Calculations on H at an interstitial site (H_i) in romarchite (tin monoxide) (charge +1, C1 but nearly Cs symmetry, local vibrational mode: the 3rd highest of 3, a bend or wag of H across its bond to O) with r²SCAN (remark: the structure may be metastable in r2SCAN) yield an ω_harm of 802 cm-1, a harmonic frequency with the defect's H replaced by D of 592 cm-1 and a harmonic wavenumber after ¹⁶O → ¹⁸O isotopic substitution of one oxygen atom 0.99 Å from the defect's hydrogen of 800 cm-1.

Calculations on La substituting for Hf adjacent to a vacancy on the O sublattice (LaHf–VO) in ordered Hf0.5Zr0.5O2 (space group Pc) (polar orthorhombic phase, Hf and Zr in alternate (001) planes, charge -1, on the O site with 2 Hf at 2.04 to 2.13 Å and 1 Zr at 2.17 Å, atom: Hf with 6 O at 2.03 to 2.24 Å, 2.2 Å from the defect) with r2SCAN ΔSCF (remark: such values missed their lab check, which had only other elements; the frozen core may make Hf's shifts 10 to 20% too large) yield an EB(Hf 4f) − EB(Hf 4f, perfect crystal) of -0.84 eV, an initial-state Hf 4f binding-energy shift with respect to the pristine crystal of -0.34 eV and a final-state relaxation contribution to the Hf 4f BE shift from the perfect-lattice value of -0.50 eV.

With r²SCAN, we obtain for an O atom (bonded to 1 In and 2 Ga; 3.34 Å from the defect) at an O vacancy (charge +2; the missing O was bonded to 3 Ga; nearest metals Ga at 1.9 Å, Ga at 2.2 Å, Ga at 2.8 Å, Ga at 3.0 Å and Ga at 3.3 Å) in amorphous In-Ga oxide (In:Ga = 1:5) (remark: not checked against measurements; a learned potential made the glass; includes a lasting rearrangement of the glass; without the cell's charged background, about 0.2 eV higher per unit of positive charge; with the core hole its sign may differ) an initial-state O 1s core-level shift (CLS) from the mean O binding energy in the defect-free film of -0.06 eV and an initial-state ΔBE(O 1s) vs. the same atom without the defect of -0.17 eV.

Calculations on interstitial Ni atom at the Ga-type core of the Frank partial of vacancy character in gallium arsenide (space group F-43m) (Burgers vector 1/3⟨111⟩, line along ⟨110⟩, fault plane (111), lowest core structure found, one defect per 16.0 Å of line) with HSE06 on r2SCAN geometries (remark: the same calculation in r2SCAN missed its lab check in Si; includes the potential of a charged line, which depends on the cell) yield a segregation energy to the dislocation with EF at VBM + 0.1 eV, sign chosen so that positive means attraction of 1.05 eV and a segregation energy to the dislocation with EF at VBM + 1.22 eV, sign chosen so that positive means attraction of 1.05 eV.